LaAgAl2Si (I4mm) by r2SCAN meta-GGA → enthalpy of formation -0.49 eV atom⁻¹